DFT results

Within LDA, trigonal InAl4BN6 (P3m1, no. 156) is found to have a formation energy of -1.22 eV per atom.